Computed values

When Sn4Rh in Ccce is calculated with MS-PBEl, the N(E) within ~0.2 eV of EF is 0.343 states/eV per atom.